Calculated properties

Formula & Symmetry & System & Method & Result \\
\hline
Cd6RuPtC2 & P4/mmm & - & PBEsol & density of states within about 0.2 eV of the Fermi level 0.667 states/eV per atom; spin polarisation near the Fermi level -37.10 % \\
MoSb2 & Pnnm & - & TPSS & density of states within about 0.2 eV of the Fermi level 0.784 states/eV per atom \\
WReSe4 & P-6m2 & - & optB88-vdW & density of states within about 0.2 eV of the Fermi level 0.611 states/eV per atom; largest spin moment on one atom 0.000 μB \\
Hf3Mo3Sn2 & R32 & +1.2% isotropic strain within the (11-20) plane & MS2 & density of states within about 0.2 eV of the Fermi level 0.985 states/eV per atom \\